We ran r²SCAN+rVV10//rev-vdW-DF2 on the reaction CHCHO* → C2H2* + O* on Ru(0001) (remark: not checked against measurements) and found that its reaction energy (each species adsorbed separately) is -1.27 eV.

When the decomposition of surface-bound Al(CH$_3$)Br to surface-bound Al(CH$_3$) and bromine adatom on Mo(110) is calculated with optB88-vdW//rev-vdW-DF2 (remark: this method puts whole depositions too far uphill; a bond is so stretched that an adsorbate may be little more than its pieces), the reaction energy (each species adsorbed separately) is -0.31 eV.